First-principles data

Compound & Symmetry & Theory & Lowest optical phonon at the zone centre (negative if imaginary) [cm⁻¹] \\
\hline
Ti4TaRu3Cu2 & R3m & PET-OMAD-S (machine-learned potential) & 60.29 \\